Computed values

According to PBEsol, a substitutional Ti impurity at the Nb site (next to 1 As and 5 P) in Nb2AsP (Pc, monoclinic) (1 of 16 replaced) (remark: doubtful) has a substitution energy of 0.07 eV.
According to HSE06, BiSc2O (P4/nmm, tetragonal) has a density of states within about 0.4 eV of the Fermi level of 0.363 states/eV per atom.